First-principles data

Formula  Symmetry  Case  Method  Remark  Substitution energy [eV]
YMn3Al4O12  Im-3  substitutional lead impurity at the manganese site, site fraction 1/6  r2SCAN  not the ground state  4.61